First-principles data

- intermetallic Ni$_4$Au$_3$ [I4/mmm], ferromagnetic: r2SCAN-L magnetic moment 0.33 μB per atom
- CrNi2Al [Pm-3m]: DFT (PBEsol) (remark: not the ground state) magnetic moment 0.70 μB per atom
- ZrVS$_2$Se$_2$ [P-3m1], external pressure of 1 GPa: hybrid DFT (HSE06) magnetic moment 0.17 μB per atom
- MgLa$_2$VO$_6$ (magnesium lanthanum vanadium oxide) [R-3]: MS-B86bl magnetic moment 0.10 μB per atom